Calculated properties

a Si dangling bond (backed by three Si) with added F near the interface of HfSiO4 on Si(001), 0.6 Å into the Si from interface 2, the lower (001) face of Si against HfSiO4 by r²SCAN (remark: one site in one model; the site was built around H, so may be tight; a lower structure may be missing; not checked against measurements) → passivation reaction energy referenced to molecular F2 (EF at Si mid-gap, negative = exothermic) -4.93 eV, ΔE_rxn for passivation (HF in, 1/2 H2 out, EF at Si midgap, neg. = exothermic) -2.11 eV
the aqueous oxidation of the Si-H bond of SiH(SiH3)2-H (a cluster model of silicon) by HO2⁻, 6 further explicit waters, etchant at 1 mol/L, multistep oxidation by r2SCAN-D4/SMD//B3LYP-D4 (remark: this method missed its lab check) → free energy of the pre-reaction complex with respect to the isolated reactants at 25 °C 23.4 kJ mol⁻¹, Gibbs free energy of the first transition state (Si-O bond formation) relative to the separated reactants at 25 °C 40.7 kJ mol⁻¹, free energy ΔG of the reaction intermediate referenced to infinitely separated reactants (adduct, 25 °C) 27.2 kJ mol⁻¹, ΔG(isolated reactants → TS2) at 25 °C (H-O forms while Si-H and O-O break in TS2) 46.8 kJ mol⁻¹, G_rel of the product complex (25 °C, reference: infinitely separated reactants) -404.4 kJ mol⁻¹
Sb2Te3, Te recoil, Bi2Te3-type, 6 Sb nearest neighbours, 140 atoms, 0 K, lattice fixed at r2SCAN+rVV10, PKA launched about 3° off [0001], 48° away from a bonded neighbour, passing 2.4 Å from the Sb atom lying 2.1 Å ahead, one run with an 10.9 eV PKA by RPBE on r2SCAN geometries (remark: not checked against measurements) → maximum potential energy along the trajectory relative to the perfect crystal 8.53 eV
amorphous oxide of In and Ga in the atomic ratio 2:1, O atom (neighbours Ga at 1.84 Å (which has 4 O), In at 2.18 Å (6 O), In at 2.26 Å (5 O); 2.58 Å from the defect) at interstitial H (charge -1; as H on metal; nearest metals Ga at 1.6 Å, In at 2.5 Å, In at 2.8 Å, In at 3.0 Å and Ga at 3.2 Å) by r2SCAN ΔSCF (remark: not checked against measurements; a learned potential made the glass; usually not the lowest form at this charge; without the cell's charged background, about 0.2 eV higher per unit of positive charge) → O 1s core-level binding energy shift relative to the O average in the defect-free film 0.09 eV
near-interfacial V_O defect containing 2 added H atoms, a-HfO2 on a-SiO2, distance from interface 1 into the amorphous SiO2: 0.8 Å by HISS (remark: one site in one model; not checked against measurements) → passivation reaction energy at the midgap Fermi level of amorphous HfO2, chemical potential set by H2 molecules (negative if exothermic) -0.37 eV
CHC on Ir(100), lateral cell area: 1.19 nm² by r2SCAN+rVV10//rev-vdW-DF2 → mean reaction energy per adsorbate for forming the adlayer from CH4(g) and H2(g), at 0.8 nm⁻² 1.77 eV, mean reaction energy per adsorbate for forming the adlayer from CH4(g) and H2(g), at 3.4 nm⁻² 1.78 eV, mean reaction energy per adsorbate for forming the adlayer from CH4(g) and H2(g), at 5.0 nm⁻² 1.91 eV, mean reaction energy per adsorbate for forming the adlayer from CH4(g) and H2(g), at 6.7 nm⁻² 2.10 eV, mean reaction energy per adsorbate for forming the adlayer from CH4(g) and H2(g), at 7.6 nm⁻² 2.38 eV, mean reaction energy per adsorbate for forming the adlayer from CH4(g) and H2(g), at 8.4 nm⁻² 2.69 eV
SiH2I adsorbed on Si-terminated MnP-type RhSi(011) (axes b < a < c) precovered with 8.8 Cl per nm², 1.58 nm² cell by rev-vdW-DF2 (remark: this method missed its lab check on clean surfaces) → ΔE_form with SiH4, HI and H2 gases as the energy reference -2.02 eV, shift in adsorption energy vs. the clean surface (positive if weaker) 0.30 eV
Hf0.5Zr0.5O2 + 3.12 at.% Ca + 3.12 at.% W (cation basis), orthorhombic Pbca, antipolar, unstressed, disorder represented by a single Hf15Zr15CaWO64 quasirandom cell by r²SCAN (remark: not checked against measurements) → shortest cell edge in the pseudocubic setting 5.029 Å, intermediate pseudocubic lattice constant 5.086 Å, longest edge of the pseudocubic cell 5.249 Å
pristine MgO (100) facet, surface Mg atom (bonded to H and 5 O; level with the adsorbate-free surface's top heavy atom) beside intact adsorbed SiH2(NEt2)2, surface coverage 0.57 nm⁻² by r2SCAN+rVV10 → Mg–H bond length 2.02 Å, d_min(Mg–O) 2.03 Å, distance from Mg to its farthest bonded O neighbor 2.21 Å
elementary step SiH4* → SiH3* + H* on CoSi(100) (Co/Si termination, CH2CHCH2 precoverage 3.4 nm⁻²), lateral cell area: 1.17 nm² by rev-vdW-DF2 (remark: this method missed its lab check on clean surfaces' barriers; the layer rearranges into a higher form than its reference, and a lower one may exist) → reverse barrier referenced to the products adsorbed separately 0.39 eV, energy of the activated complex relative to the reactant in the gas phase -0.63 eV
N-on-O substitution near the SiO2/polar Al0.25Ga0.75N interfaces, Al0.25Ga0.75N(0001) metal face/a-SiO2 interface 1, 1.3 Å into the SiO2, mixed site with 1 Ga and 2 Si bonds by r²SCAN (remark: one site in one model; one charge is only metastable; the same calculation in HSE06 missed its lab check) → E(+1/0) − EV, with EV of Al0.25Ga0.75N -0.51 eV
hydroxylated monoclinic HfO2(-111), with 2.3 terminal OH and 2.3 bridging OH per nm², O atom (in C2CoNO3; bonded to N) of the adsorbed product of the step Co(CO)3(NO) → Co(CO)2(NO)* + CO, coverage 0.76 per nm² by PBEsol ΔSCF on r2SCAN+rVV10 geometries (remark: its lab check passed, but had no case like this; the product may have lower forms; less sure, as electrons probably drifted into a level that the hole pulls down) → O 1s binding energy (referenced to the vacuum level of the adsorbate-free surface, calibrated to one measured line) 538.48 eV, O 1s BE shift from the substrate signal 3.13 eV
initially bare diamond(100), with symmetric dimers (2×1), after adsorbing 7.9 Cl per nm², removal of one surface atom as CCl2(g), 1.01 nm² cell by HSE06//r2SCAN+rVV10 (remark: not checked against measurements; an upper bound; r2SCAN+rVV10's magnetism here may be an artefact) → lowest-energy removal cost among the sites examined, any ligands taken off the surface 8.19 eV
InP (F-43m) with 6.25% of the In atoms replaced by Hg (1.2×10²¹ cm⁻³), periodically repeated neutral impurity, at the pure host's r2SCAN+rVV10 lattice constants, SOC not included by HSE06 on r2SCAN geometries (remark: this method missed its lab check) → calculated host band gap change from the same number of free holes alone (jellium countercharge, no dopant atoms) -0.009 eV, optical band gap widening (undoped host, same hole concentration, jellium background) 0.531 eV, m*h,opt of the undoped host at matched carrier density with jellium compensation 0.523 m0, unscreened Drude plasma frequency of the pure host with equivalent jellium-compensated hole doping 1.80 eV
CdMg3Te4 in P-43m, Pb substitutional on Cd, chemically ordered alloy, growth conditions giving the lowest formation energy, Δμ(Pb) = -0.88 eV, Δμ(Cd) = -0.94 eV with respect to elemental Pb and Cd by r2SCAN+rVV10 with HSE06 band edges (remark: not checked against measurements) → E_form at the VBM (q = +2) -0.17 eV, E_form at the VBM (q = +1) 0.06 eV, E_form at the VBM (q = 0) 0.89 eV, E_form at the VBM (q = -1) 3.95 eV, E_form at the VBM (q = -2) 7.29 eV, formation energy ΔEf with the Fermi level at the center of the bandgap 0.89 eV
4H-SiC in P63mc, interstitial Ru, 4H polytype, charge +1, spin 1/2, about Cs symmetry, nucleus: Si with 4 C at 1.78 to 2.02 Å and 1 Ru at 2.14 Å, 2.14 Å from the atom with the most spin by PBEsol on HSE06 geometries (remark: the isotropic part lacks core polarization) → isotropic HFCC of ²⁹Si -4.59 MHz, ²⁹Si anisotropic HFCC A_aniso (A∥ = A_iso + 2A_aniso) -6.75 MHz
otherwise H-covered AlN(0001) surface, reaction N2H4(g) + C2H5* → N2H3* + C2H6(g) (exchange with a surface group; the molecule's H atom bonds to the surface group's C atom, and the rest of the molecule stays on the surface) at a surface Al atom, H on three top atoms in four, a neighbouring Al bears H, 1.00 nm² cell by rev-vdW-DF2//r2SCAN+rVV10 (remark: not checked against measurements; the surface rearranged as it relaxed) → ΔE_ads of the pre-reaction complex (negative when bound) -2.38 eV, reaction energy with reactants and products at infinite separation -2.38 eV, ΔE_rxn from separated reactants to products still adsorbed on the surface -2.95 eV, desorption energy E_des of the gaseous product 0.57 eV
zinc blende InP in F-43m, Ce substitutional on In by HSE06 → shortest Ce–P bond length, q = 0 2.73 Å, off-center displacement of Ce (charge state 0) 0.34 Å
•As(Ga2As) dangling bond near the Al2O3/GaAs(001) interface with As termination, 1.2 Å into the GaAs from interface 1, the upper As-terminated (001) face of GaAs against Al2O3, total charge 0, reaction: As-H → bare As + H in a nearby bond by r2SCAN + transition-state theory with a kT/h prefactor (remark: one path at one site in one model; the products have a lower arrangement; not checked against measurements) → log10 of the ZPE-corrected reverse rate constant in s⁻¹ at 125 °C 5.7, log10 of the ZPE-corrected reverse rate constant in s⁻¹ at 400 °C 8.8
GaInZnO4 in R3m, Rh substitutional on In, 1 × 10²⁰ neutral defects per cm³, ordered configuration, averaged over crystal directions by HSE06 (partly with r2SCAN force constants) + T-matrix and Boltzmann transport (remark: the same calculation in r2SCAN missed its lab check; the real, disordered material conducts heat much less well) → lattice thermal conductivity at 300 K with a boundary scattering length of 20 nm 5.59 W/m·K, lattice thermal conductivity at 300 K with a boundary scattering length of 100 nm 10.0 W/m·K, lattice thermal conductivity at 300 K with a boundary scattering length of 1000 nm 16.8 W/m·K
sinoite (Si2N2O), Fe substitutional on Si, net magnetization 4 μB (q = 0), 5 μB (q = -1) by HSE06 (remark: such values missed their lab check) → PL FWHM (0 K, electron capture, initial charge 0) 0.59 eV
the aqueous cleavage of the Si-O bond of Si(OSiH3)3-OH (a cluster model of SiO2) by water (helped by H2SO4), 3 further explicit waters, etchant at 1 mol/L, its parts already together, associative path by r2SCAN-D4/SMD//B3LYP-D4 (remark: this method missed its lab check; the change with temperature is unreliable) → log10(k_Eyring/s⁻¹) per bond at 80 °C with 1 mol/L pre-associated etchant 0.1, log10(k_Eyring/s⁻¹) per bond at 160 °C with 1 mol/L pre-associated etchant 0.7
Sb substituting for Pd in amorphous Pd80Si20, mean value over the sites sampled by r²SCAN (remark: not checked against measurements; a learned potential made the glass; some hops differ from the host atom's; sites were chosen for an easy hop of the host's atom) → binding energy of the solute–V_Pd pair at neighbouring sites (positive = bound) 0.29 eV
hydroxylated wurtzite ZnO(10-10), with 3.0 terminal OH, 3.0 bridging OH and 3.0 H2O per nm², surface O atom (bonded to H and 3 Zn; donating an H bond to O; 1.8 Å below the adsorbate-free surface's top heavy atom) beside reacted acetylacetone (enol) (split into C5H7O2 (on Zn) and H (on O)), coverage 0.75 per nm² by HSE06 ΔSCF on r2SCAN+rVV10 geometries (remark: other products may be lower) → O 1s binding energy (referenced to the vacuum level of the adsorbate-free surface, calibrated to one measured line) 536.58 eV, O 1s BE shift from the substrate signal 1.63 eV